Computed values

Within DFT (r2SCAN), monoclinic zirconium niobium gallium nitride (Zr4Nb2Ga3N3) in C2/c, No. 15 is found to have a formation energy from the elements of -1.1 eV/atom.